Simulation summary

## a-HfO2-Sc2O3 (molar ratio 85.7:14.3)
DFT-r2SCAN results
remark: a learned potential made the glass
static relative permittivity ε_r: 18.9

## a-HfO2-ZrO2-Al2O3 (molar ratio 60:34.7:5.3)
r²SCAN+rVV10 results
remark: a learned potential made the glass
density ρ: 7.642 g/cm^3
E-modulus: 147 GPa
⟨CN_cation⟩: 6.24
mean nearest-neighbour bond distance: 2.094 Å
formation energy relative to the pure elements: -3.66 eV per atom

## a-Hf0.84Al0.16O1.06N0.57
DFT-r2SCAN results
remark: a learned potential made the glass
static relative permittivity ε_r: 21.5

## a-Se41Ge32Sb27
r²SCAN with HSE06's shift results
remark: a learned potential made the glass; this method failed a lab check: Tauc gap, between like materials
calculated band gap energy by the Tauc method: 0.580 eV